First-principles data

DFT-r2SCAN gives an O atom (bonded to 1 In, 1 Ga and 1 Zn; 3.56 Å from the defect) at interstitial H (charge -1; as a hydroxyl; nearest metals Ga at 2.6 Å, Ga at 2.6 Å, Zn at 3.1 Å, Zn at 3.1 Å and Zn at 3.2 Å) in a-InGaZnO4 obtained at a quenching rate of 3 K ps⁻¹ (remark: not checked against measurements; a learned potential made the glass; metals trap two of the electrons, and in HSE06 such forms are almost never as stable as charge +1; includes a lasting rearrangement of the glass; without the cell's charged background, about 0.2 eV higher per unit of positive charge; with the core hole its sign may differ) an initial-state O 1s binding-energy shift (relative to its element's mean in the defect-free film) of -0.52 eV and an initial-state O 1s binding-energy shift (relative to the same atom without the defect) of -0.31 eV.